Computed values

Formula	Symmetry	Functional	Remark	Formation energy [eV/atom]
monoclinic In3GaP4	No. 6	DFT (PBEsol)	-	-0.24
tetragonal CaZn3Au4	No. 123	r2SCAN+D3(BJ)+SOC	doubtful: it includes the strain energy of another functional's geometry	-0.34
TiAuZnAl	F-43m	AM05	-	-0.29
rhombohedral Ba2PdGe	No. 160	hybrid DFT (HSE06)	-	-0.70
orthorhombic CsLiAg2Br4	No. 23	mBEEF	-	-1.26
monoclinic AgCuGa2Te2S2	No. 5	PET-MAD-S 1.6+D3(BJ) (machine-learned potential)	-	-0.48
orthorhombic In2Ga2N3As	No. 25	hybrid DFT (HSE06)	-	-0.04
rhombohedral CoAgCu3	No. 160	vdW-DF-C09	doubtful: it includes the strain energy of another functional's geometry	0.21
tetragonal BaCuSeF	No. 129	SG4	-	-2.02
rhombohedral NaScAg2Cl6	No. 146	DFT (PBEsol)	-	-1.42
La3Ni2Au	P4/mmm	DFT (r2SCAN)	-	-0.41
orthorhombic TaRuAl	No. 74	r2SCAN+rVV10	-	-0.39